amorphous SiO$_2$ bearing 2.1 trimethylsiloxy groups and 2.1 OH groups per nm², etch step (*O)3Si(OH) + HF(g) + NH3(g) → (*O)2SiF(OH) + *OH + NH3(g) (HF breaking the Si-O back bond, with NH3 as the proton's relay), Si center with Si-O distances of 1.60, 1.61, 1.62 and 1.65 Å before reaction, 1.61 Å bond cleaved, 1.45 nm² simulation cell | HSE06-D3(BJ)//r²SCAN+rVV10 with a ωB97M-V cluster correction (remark: not checked against measurements; a proton is already shared or passed in the adsorbed state; one patch of a glass that a learned potential made; one site of one small amorphous model) | pre-reaction coadsorption energy of the two molecules (negative values indicate binding): -1.30 eV